Calculated properties

[GGA-PBEsol] rhombohedral magnesium germanium nitride (MgGeN2) (space group R3m), +1.5% biaxial strain parallel to (0001): out-of-plane strain normal to (0001) = -0.593 %